Calculated properties

According to SCAN, K2BiSbF12 (space group Cmmm, No. 65) (remark: doubtful: it includes the strain energy of another functional's geometry) has a ΔEf of -2.53 eV/atom.
At the rev-vdW-DF2 level, Tl4Se3S (space group Fmm2, No. 42) shows a ΔEf of -0.29 eV/atom.
According to SevenNet-l3i5+D3(BJ) (machine-learned potential), Na2TaNbO6 (space group R3, No. 146) has a ΔEf of -2.58 eV/atom.
According to DFT-PBE, SnSi7 (space group P-43m, No. 215) has a ΔEf of 0.08 eV/atom.
At the DFT-PBE level, an ultrathin sheet of Cr2AsPS8 (remark: doubtful: it includes the strain energy of another functional's geometry) shows a ΔEf of -0.36 eV/atom.
According to SCAN, CaCo2S4 (space group Fd-3m, No. 227) has a ΔEf of -0.88 eV/atom.
At the PET-OMat-S (machine-learned potential) level, MoSiC2 (space group R3m) shows a ΔEf of 0.25 eV/atom.
At the DFT-PBE level, Mg2PCl (space group P3m1, No. 156) shows a ΔEf of -1.08 eV/atom.
At the PBE+D3(BJ) level, BaHgO2 (space group R-3m, No. 166) (remark: doubtful: it includes the strain energy of another functional's geometry) shows a ΔEf of -1.67 eV/atom.
At the rev-vdW-DF2 level, MoSeTe (space group P-6m2, No. 187) shows a ΔEf of -0.44 eV/atom.
At the PBE+D3(BJ) level, an ultrathin sheet of HgSbS3 (space group P-1, No. 2) (1L) shows a ΔEf of 0.01 eV/atom.
According to DFT-PBE, Ni2PSbS2 (space group P21, No. 4) has a ΔEf of -0.30 eV/atom.
At the MACE-MPA-0 (machine-learned potential) level, an ultrathin sheet of 4H(b)-TaSe2 (1L) (remark: doubtful: it includes the strain energy of another functional's geometry) shows a ΔEf of -0.78 eV/atom.
At the DFT-PBEsol level, Ag2In3 (space group P-3m1, No. 164) shows a ΔEf of 0.00 eV/atom.
According to AM05, Ga3AlAs4 (space group Cm, No. 8) (remark: doubtful: it includes the strain energy of another functional's geometry) has a ΔEf of -0.36 eV/atom.
According to DFT-r2SCAN, NaLiMnTa3O8 (space group R3m) (remark: doubtful: it includes the strain energy of another functional's geometry) has a ΔEf of -2.54 eV/atom.